Calculated properties

| Formula | Space group | Functional | E_form [eV/atom] |
|---|---|---|---|
| ordered K1.5Li0.5CeS3 | C2/m | r²SCAN+rVV10 | -1.82 |
| ScHfSb | P4/nmm | r2SCAN | -0.76 |
| CrMn2Ru3 | C2/c | r2SCAN | 0.02 |
| ScGaO3 | Pnma | r2SCAN | -2.92 |
| C6H5BrN2O2 | Pna21 | r²SCAN+rVV10 | -0.10 |
| Sc2IrAl3 | R-3m | r2SCAN | -0.81 |
| MnNi6Al | P4/mmm | r2SCAN | -0.30 |
| Pd2Pt6Zn | P42/mnm | r2SCAN | -0.20 |
| BaSr2CrO5 | I4/mcm | r²SCAN+U | -2.85 |
| Ti3Ta2B6 | Cmmm | r2SCAN | -0.96 |
| K2ReBrCl6 | P1 | r²SCAN+rVV10 | -1.34 |
| SnIr3Te5 | P2/m | r2SCAN | -0.35 |
| Pd8Ge2Se | C2/m | r2SCAN | -0.37 |
| AgMn3Cr8S16 | R3m | r2SCAN | -1.03 |
| Ba2Mg3Ge4 | C2/m | r2SCAN | -0.56 |
| Y4CoAg3 | P4/mmm | r2SCAN | -0.27 |
| C22H32N2O5 | P1 | r²SCAN+rVV10 | -0.27 |
| Eu2GdUO6 | Fm-3m | r²SCAN+U | -3.34 |
| Na3Ag2IrO6 | C2/m | r2SCAN | -0.98 |
| Ag5In2F12 | C2/m | r2SCAN | -1.84 |
| Sr2GaGe | Amm2 | r2SCAN | -0.65 |
| Au2S | Pn-3m | r2SCAN | -0.11 |
| CaAg3Zn2 | P63/mmc | r2SCAN | -0.17 |
| Li6Ni2O7 | P-1 | r²SCAN+U | -1.63 |
| CaAlAs | Pnma | r2SCAN | -0.90 |
| Rb2CuAuBr6 | I4/mmm | r²SCAN+rVV10 | -1.02 |
| PdAg9Au2 | P4/mmm | r2SCAN | -0.07 |
| CH3ON5 | Cc | r²SCAN+rVV10 | 0.00 |
| Hf3Zr2NbN6 | C2/m | r2SCAN | -1.80 |
| Hg3VS2F6 | C2/m | r²SCAN+U+rVV10 | -1.85 |
| La2YbNbO6 | P21/c | r2SCAN | -3.38 |
| Sr2PtO4 | Pbam | r2SCAN | -2.06 |